Calculations on PbSiGe2 in Pmm2 with PBE yield a mean density of states in a window of roughly ±0.4 eV centred on EF of 0.103 states/eV per atom.